{"formula": "Nd3Au3Bi4", "sg": "I-43d", "xc": "hybrid DFT (HSE06)", "remark": "4f levels left out", "computed E_g (direct) [eV]": 0.80}
{"formula": "Cd2ZnTe2Se", "sg": "Cmc21", "xc": "hybrid DFT (HSE06)", "computed E_g (direct) [eV]": 1.75}